Computed values

1. tetragonal CuO(101) (P42/mmc, #131), 10.1-Å-thick slab: optB86b-vdW density of electronic states g(E) within roughly 0.2 eV on either side of the Fermi level 0.600 states/eV per atom
2. ZrMoIr2Si2 (Pmc21), (010) surface, 14.5 Å film: DFT (LDA) density of electronic states g(E) within roughly 0.2 eV on either side of the Fermi level 0.709 states/eV per atom
3. hexagonal ordered CrAs0.5Sb0.5(11-20) (P-6m2, #187), 5.7-Å-thick slab: DFT (PBE) density of electronic states g(E) within roughly 0.2 eV on either side of the Fermi level 0.556 states/eV per atom, electron spin polarization in an energy window around EF 55.47 %, max. atomic spin moment ms 3.263 μ_B
4. C54 TiSi2(001), 10.7-Å-thick slab: WC density of electronic states g(E) within roughly 0.2 eV on either side of the Fermi level 0.581 states/eV per atom
5. Fe4Co (C2/m), (100) surface, 11.4 Å film: DFT (PBEsol) (remark: doubtful) density of electronic states g(E) within roughly 0.2 eV on either side of the Fermi level 0.732 states/eV per atom
6. orthorhombic Ti2WGe6(001) (C222, #21), 6.7-Å-thick slab: DFT (PBEsol) density of electronic states g(E) within roughly 0.2 eV on either side of the Fermi level 0.921 states/eV per atom
7. TaCrC2 (P-6m2): PW91 density of electronic states g(E) within roughly 0.2 eV on either side of the Fermi level 0.677 states/eV per atom, mean Fermi speed 3.490 10⁵ m/s
8. trigonal In2GaTe2Se(11-20) (P3m1, #156), 4.2-Å-thick slab: revPBE density of electronic states g(E) within roughly 0.2 eV on either side of the Fermi level 0.289 states/eV per atom
9. cubic PdSe2(111), 3.7-Å-thick slab: DFT (r2SCAN) density of electronic states g(E) within roughly 0.2 eV on either side of the Fermi level 0.528 states/eV per atom
10. trigonal ordered Ga0.25Al0.75As (P-3m1, #164): DFT (r2SCAN) density of electronic states g(E) within roughly 0.2 eV on either side of the Fermi level 0.247 states/eV per atom
11. rhombohedral CuZnAsBr (R3m, #160): PBE+D3(BJ) density of electronic states g(E) within roughly 0.2 eV on either side of the Fermi level 0.247 states/eV per atom, mean Fermi speed 6.752 10⁵ m/s
12. MoIr (P-6m2), (11-20) surface, 6.9 Å film: DFT (PBEsol) density of electronic states g(E) within roughly 0.2 eV on either side of the Fermi level 1.128 states/eV per atom
13. orthorhombic Fe3Co2Ni(100) (Cmmm, #65), 5.7-Å-thick slab: DFT (PBEsol) density of electronic states g(E) within roughly 0.2 eV on either side of the Fermi level 1.004 states/eV per atom, electron spin polarization in an energy window around EF -64.14 %, max. atomic spin moment ms 2.887 μ_B
14. trigonal CoI2 (P-3m1, #164), two-dimensional structure, 4L: rev-vdW-DF2 density of electronic states g(E) within roughly 0.2 eV on either side of the Fermi level 0.841 states/eV per atom, electron spin polarization in an energy window around EF 97.72 %, max. atomic spin moment ms 0.906 μ_B
15. B27 TiSi(010), 7.3-Å-thick slab: DFT (PBE) density of electronic states g(E) within roughly 0.2 eV on either side of the Fermi level 0.676 states/eV per atom
16. Rh, (111) slab, approximately 11 Å thick, with Au on the outermost Rh sites: DFT (LDA) density of electronic states g(E) within roughly 0.2 eV on either side of the Fermi level 1.149 states/eV per atom
17. monoclinic VMoH(010) (Cm, #8), 6.3-Å-thick slab: DFT (PBEsol) density of electronic states g(E) within roughly 0.2 eV on either side of the Fermi level 0.714 states/eV per atom
18. monoclinic B2NAs(010) (C2/m, #12), 3.9-Å-thick slab: DFT (PBE) density of electronic states g(E) within roughly 0.2 eV on either side of the Fermi level 0.182 states/eV per atom
19. tetragonal TaVRu2(110) (P4/mmm, #123), 8.3-Å-thick slab: DFT (PBEsol) density of electronic states g(E) within roughly 0.2 eV on either side of the Fermi level 1.098 states/eV per atom
20. IrGe, (001) film, about 9 Å thick: DFT (LDA) density of electronic states g(E) within roughly 0.2 eV on either side of the Fermi level 0.435 states/eV per atom
21. Ag2CuAl2, (001) film, about 9 Å thick ({110} on the underlying tetragonal axes): DFT (r2SCAN) density of electronic states g(E) within roughly 0.2 eV on either side of the Fermi level 0.286 states/eV per atom
22. orthorhombic TiVO4 (Cmmm, #65): RPBE density of electronic states g(E) within roughly 0.2 eV on either side of the Fermi level 0.466 states/eV per atom, electron spin polarization in an energy window around EF 99.90 %, max. atomic spin moment ms 0.927 μ_B
23. orthorhombic AuCu2Sn(001) (Cmcm, #63), 6.6-Å-thick slab: PBE+D3(BJ) density of electronic states g(E) within roughly 0.2 eV on either side of the Fermi level 0.377 states/eV per atom
24. monoclinic CoNiAl2(001) (P21, #4), 13.7-Å-thick slab: DFT (PBE) density of electronic states g(E) within roughly 0.2 eV on either side of the Fermi level 0.689 states/eV per atom